Computed values

O_i defect in amorphous In-Ga oxide, cation ratio In:Ga = 3:1, at a site where it rests at charge 0 as a peroxide ion, with O bonded to In at 2.18 Å, In at 2.20 Å, In at 2.37 Å, and O bonded to Ga at 2.14 Å, In at 2.19 Å / r2SCAN meta-GGA (remark: a learned potential made the glass; not checked against measurements, and a related check on crystals missed; one site in one model) / (2-/0) thermodynamic transition level above the valence band edge 0.94 eV
aqueous cleavage of the Hf-O bond of Hf(OH)3-OTi(OH)3 (a cluster model of doped or mixed HfO2) by H3PO4, 3 additional explicit water molecules, 1 M etchant, alternative to the lowest pathway found, incoming group binds to the metal first / LC-ωPBE-D3(BJ)/SMD//B3LYP-D4 (remark: this method missed its lab check; rough, as a constrained structure stands in for a saddle; the metal has fewer neighbors than in many solids, so may react far more easily than its film; the metal may hold too few waters; ωB97M-V's barriers on metals are below measured ones; forms with a further bridge, which can be much lower, were left out) / Gibbs free energy barrier at 25 °C (largest rise from the reactants or any preceding minimum) 83.7 kJ/mol
reaction 8/3 RhAl(s) + Rh(acac)(CO)2(g) → 4/3 Al2O3(s) + 11/3 Rh(s) + 21/4 C(s) + 7/4 CH4(g), acac: acetylacetonate / optB88-vdW//rev-vdW-DF2 (remark: this method missed its lab check, putting depositions too far uphill) / reaction energy from total electronic energies -11.25 eV / reaction Gibbs energy at 200 °C with all gaseous species at partial pressures of 1 bar -10.84 eV / reaction Gibbs energy at 300 °C with all gaseous species at partial pressures of 1 bar -10.73 eV / reaction Gibbs energy at 400 °C with all gaseous species at partial pressures of 1 bar -10.62 eV
vacant O site in amorphous In–Zn oxide (In:Zn = 1:1), mean of 3 O sites, each with 3 In + 1 Zn nearest neighbours, EF = CBM, against ½O₂ / HSE06 hybrid DFT (remark: a learned potential made the glass; not checked against measurements; some of its traps are shallow in r2SCAN, and may ionise in a larger cell) / E^f (q = 0) 3.07 eV
a free-standing (112) film of 8 cation layers cut from tetragonal (P42/nmc) Hf0.5Zr0.5O2, indexed on a 3.6 × 3.6 × 5.2 Å cell, Hf and Zr in alternate planes, at +1.5% biaxial strain, bare / one-shot HSE06 on r2SCAN+rVV10 orbitals and geometries (remark: not checked against measurements) / energy of the corresponding bulk at the same strain with respect to unstrained monoclinic (P21/c) bulk 138.9 meV per cation
polar Pca2₁ phase of HfO₂ with 12.5 cat.% Lu and 12.5 cat.% Nb, unstressed, one Hf₂₄Lu₄Nb₄O₆₄ SQS, uniform polarization inversion, SA-type oxygen displacement across the cation planes, Pbcm structure on the path / r2SCAN+rVV10 (remark: not checked against measurements) / barrier height for polarization switching 148.4 meV per formula unit / total energy change on polarization reversal with the dopant configuration frozen 0.3 meV per formula unit / half the switched polarization along c 67.1 μC/cm²
the reaction Co(tmeda)* → Co(CH3N(CH2)CH2CH2N(CH3)CH3)* + H* on Si-terminated CoSi2(111), tmeda: tetramethylethylenediamine / r2SCAN+rVV10//rev-vdW-DF2 (remark: this method puts whole depositions too far uphill) / energy change of the surface reaction, each species adsorbed on its own -0.01 eV
N on O's site in a stack of amorphous Al2O3 between W(110) electrodes, 1.4 Å from the electrode's outer plane at interface 1, at a site bonded to 1 Al + 3 W, 8.8×10¹³ per cm² / DFT (PBEsol) (remark: one site in one model; only its sign was checked against measurements) / ΔΦB,n (> 0 when the effective work function increases) 0.07 eV
N in place of one Mo atom 2.5 Å below the Mo(111) surface, N relaxes off the site / RPBE on rescaled rev-vdW-DF2 geometries (remark: the same calculation in rev-vdW-DF2 missed its lab check on pure metals; metastable, as a structure with a displaced host atom lies lower) / substitution energy of N for Mo (N referenced to gas-phase NH₃ minus 3/2 H₂, Mo to solid Mo) 2.59 eV / segregation energy E_seg with respect to the same type of site at a depth of 5.2 Å (negative if this site is favoured) -0.25 eV
In-Ga-Zn oxide (amorphous, 2:1:2 metal atomic ratio), Ga atom (bonded to 4 O; 1.81 Å from the defect) at an O vacancy (charge +2; the missing O was bonded to 1 Ga and 3 Zn; nearest metals Ga at 1.8 Å, Zn at 2.0 Å, Zn at 2.2 Å, Zn at 2.7 Å and In at 3.6 Å) / HSE06 on r2SCAN geometries (remark: such values missed their lab check; a learned potential made the glass) / ⁷¹Ga quadrupolar coupling constant C_Q 17.8 MHz
decomposition of adsorbed CH₃CH₂CH₂CH₂ to adsorbed CH₃CH₂CH₂CH and adsorbed H on the silicon-terminated (101̄1) face of hexagonal MoSi₂ / r2SCAN+rVV10//rev-vdW-DF2 (remark: not checked against measurements) / energy change of the surface reaction, each species adsorbed on its own -0.12 eV
hydrogen-terminated 4H-SiC(0001) surface, neutral O atom on C's site, in-plane supercell area of 0.98 nm² / r2SCAN+rVV10 (remark: includes a rearrangement of the surface; charges from the smooth valence density) / Bader charge of the O atom (in the second atomic layer) -1.72 e / Bader charge of the O atom (in the fourth atomic layer) -1.71 e / Bader charge of the O atom (in the sixth atomic layer) -1.74 e
4H-SiC (0001) surface with the remaining sites H-covered, reaction SiH3* → SiH2* + H* (decomposition of an adsorbed fragment; the group's H moves to a surface Si atom that is two bonds from its site) at two neighbouring top atoms (Si-SiH3 and bare Si), A = 0.98 nm² per surface cell / transition-state theory on HSE06-D3(BJ)//r2SCAN+rVV10 with a CCSD(T) cluster correction (remark: r2SCAN+rVV10 missed its lab check on barriers) / lg(k/s⁻¹) at 1100 °C 11.0 / lg(k/s⁻¹) at 1350 °C 11.3 / lg(k/s⁻¹) at 1600 °C 11.5
Ni at the Σ11 STGB (boundary plane (113), tilt axis [11̄0]) in fcc Rh, substitutional at Rh site, 8.35 solute atoms/nm² / LDA + Landauer transport (remark: the same calculation in r2SCAN missed its lab check on pure metals' clean boundaries; what a magnetic solute adds depends strongly on the functional; the functionals differ on the solute's moment; may not be converged; its magnetic state is unsure) / spin-up specific resistance 0.559 fΩ m² / RA of the spin-down channel alone 0.559 fΩ m²
amorphous Si₃N₄ with 4.3 NH₂ and 4.3 NH per 100 Å² of surface, reaction N-H* + AlEt3 → N-AlEt2* + C2H6 (AlEt3 = triethylaluminium), A = 1.16 nm² per cell / r2SCAN+rVV10 (remark: this method missed its lab check on barriers; its edge-sharing tetrahedra may be unusually reactive; one patch of a glass that a learned potential made; the slab has a lower form) / ΔE‡ (from the adsorbed state) 0.95 eV / energy of the transition state with respect to the separated reactants -0.85 eV
TaBr₅* + Al* -> TaBr₄* + AlBr* step on the Al-terminated Al₃Ta(110) slab / harmonic transition-state theory on RPBE//rev-vdW-DF2 (remark: the surface itself rearranges; the saddle has no imaginary mode on a rigid slab; a lower path, on which other bonds change too, may exist; further bonds break past the saddle) / log10 of the reverse reaction rate per site in s⁻¹ at unit coverages and 300 °C -1.7
TiCl4 adsorbed on bare ZrN(100), coverage 0.73 per nm², intact / r2SCAN+rVV10 / surface deformation energy 0.73 eV / E_def(adsorbate) 3.72 eV / interaction energy (E_int) of the distorted fragments, adsorbate and surface -10.38 eV / change in nonlocal dispersion energy on adsorption -0.61 eV / adsorption-induced change in zero-point energy 0.02 eV / maximum harmonic frequency of the adsorbate 521 cm^-1
aqueous cleavage of the B-O bond of B(OH)2-OSi(OH)3 (a cluster model of borosilicate glass) by water (helped by NH4⁺), 1 M etchant, 3 more waters treated explicitly, associative channel / r2SCAN-D4/SMD//B3LYP-D4 (remark: this method missed its lab check; in ωB97M-V/SMD it lies below a neighboring minimum, so is no barrier from that side) / ΔG(separated reactants → TS2) at 25 °C (H transfer) 34.2 kJ/mol
α-alumina, Fe interstitial defect, +2 charge state, excluding phonon scattering by free carriers, isotropic average / r2SCAN + T-matrix and Boltzmann transport (remark: this method missed its lab check on dopants that give free carriers; the defect's scattering is probably a little low) / phononic thermal conductivity at 300 K with 1 × 10¹⁷ defects per cubic centimeter 39.5 W/(m·K) / lattice thermal conductivity κL (300 K, 1e18 defects/cm³) 39.4 W/(m·K) / κph (T = 300 K, n_def = 1 × 10¹⁹ cm⁻³) 38.3 W/(m·K) / κL at 300 K with 1 × 10²⁰ defects/cm³ 31.2 W/(m·K) / κ_lat(300 K) at a defect concentration of 1×10²¹ cm⁻³ 16.7 W/(m·K)
W₆₅O₃₅ in the amorphous state, amorphized by a melt-quench cycle / LDA on PBEsol geometries (remark: its elements have begun to separate, so it may depend on the cell's size; not fully relaxed; a learned potential made the glass) / density of states at the Fermi level 0.47 states/(eV atom)
[BF₃(H₂O)] (solvent: water), tetrahedral shape, 2S + 1 = 1 / B3LYP-D4/C-PCM with 12 explicit outer waters / average B–F bond length 1.406 Å / average B–Ow bond distance 1.483 Å / number of hydrogen bonds accepted from the solute by outer-shell water molecules 2 / number of solute–outer water hydrogen bonds with the solute as acceptor 2
Ge(100)-(2×1):H,OH (one of each per dimer, OH at the same end of every dimer in a row), band of the antisymmetric Hf-Cl stretch of Cl bonded to Hf (one mode per cell) at the reacting site after the step O-H* + HfCl4 → O-HfCl3* + HCl, in-plane cell area of 1.3 nm² / rev-vdW-DF2 (remark: not checked against measurements; the product may have lower forms) / surface-normal component of the infrared intensity per cell 14 km/mol
F-covered TiN(100) at a coverage of 16.8 F atoms/nm², starting from the clean surface, surface area of 0.71 nm² per cell / RPBE//r2SCAN+rVV10 (remark: a rebuilt layer, which a real surface needn't reach; the slab may be too thin) / work function 5.54 eV / change in surface work function compared with the surface before modification 2.91 eV
beta-gallium oxide (space group C2/m), Cu-for-Ga substitution, lowest-energy structure taken separately for each charge / DD-r2SCAN (remark: the supercell may bias an open shell's anisotropy; not checked against measurements) / formation energy shift per percent of tensile biaxial (001) strain, q = +1, at EF = EV -36 meV/% / dE^f/dε under [100] uniaxial tension, charge state +1, EF = EV -21 meV/%
gaseous GeHFCl, name: chlorofluorogermyl radical / ωB97X-D3(BJ) / zero point energy (ZPE) 0.289 eV
a-SiCN:H (21 at.% H, Si₄₆N₃₂C₂₆H₂₈), one N2 molecule, at one cell's bottleneck, in a ring of 8 Si, 4 C and 4 N atoms, centred 1.53 Å from the nearest atom of the undisturbed glass, closest contact N to H 1.92 Å, at the transition state / r2SCAN+rVV10 (remark: the glass is a bond-switching model; for the intact gas, which may also react with the glass) / ω_harm of the guest (highest mode, fixed host) 2390 cm^-1 / rigid-host harmonic frequency ω of guest mode 2 (in descending order of frequency) 350 cm^-1 / 3rd highest harmonic eigenfrequency of the guest with the glass immobilised 280 cm^-1 / harmonic vibrational frequency of the guest's 4th highest mode with the glass atoms frozen 220 cm^-1 / harmonic vibrational frequency of the guest's 5th highest mode with the glass atoms frozen 170 cm^-1
c-silicon, B on a lattice site next to In on a lattice site, charge state 0, C_3v symmetry / r2SCAN meta-GGA (remark: the structure may be metastable in r2SCAN; the ground state's spin is unsure) / mean bond length d_B–Si from the defect B to its 3 nearest Si atoms (64-atom host supercell, 1×1×1 k-mesh) 2.040 Å / net integrated spin magnetization 0 μB
Sr-site-substituted SrTiO₃ in the perovskite structure (3 Ba per 4 f.u.), lowest arrangement found, (001) film clamped to the lattice of SrRuO3, space group P4mm / DFT (PBEsol) (remark: not checked against measurements; for one orientation of the dopants) / strain energy E_strain relative to the zero-stress cell 17.6 meV per formula unit / average in-plane normal stress (positive in tension) -3.3 GPa / biaxial epitaxial strain η (negative = compressive, positive = tensile) -1.65 %
gas-phase DEA reaction AsF₂Br + e⁻ → AsF₂⁻ + Br / ωB97M-V//ωB97X-D3(BJ) (remark: not checked against measurements) / minimum energy thermochemically required for the reaction at 0 K 1.62 eV
zircon-type hafnium silicate, O vacancy, μ_tot(q = +2) = 0 μB, μ_tot(q = +1) = 1 μB / r2SCAN meta-GGA (remark: one charge is never the lowest (negative U)) / ΔQ (+2/+1) 6.89 amu^½ Å / maximum ionic displacement between the +2 and +1 charge states 0.84 Å
neutral He atom interacting with a neutral Ge atom in vacuum, lowest state found, E(AB) − E(A) − E(B) / scalar-relativistic Hartree-Fock (remark: not checked against measurements) / V(r = 0.7 Å) 55.57 eV / V(r = 0.8 Å) 33.89 eV / V(r = 0.9 Å) 20.90 eV / V(r = 1 Å) 13.10 eV / V(r = 1.1 Å) 8.386 eV / V(r = 1.2 Å) 5.501 eV
densified amorphous SiO2, reaction Si-O + HF → Si-F + H-O of one molecule with one Si-O bond, at one 1.65 Å bond picked for a low transition state, with the attacked Si bonded to 4 O, and the leaving O to 2 Si at an angle of 124° to the bond / r2SCAN on r2SCAN+rVV10 geometries (remark: the same calculation in r2SCAN+rVV10 missed its lab check on reaction energies; the glass is a bond-switching model) / ΔE_rxn (vs. free molecule + empty glass, negative = favourable) -0.91 eV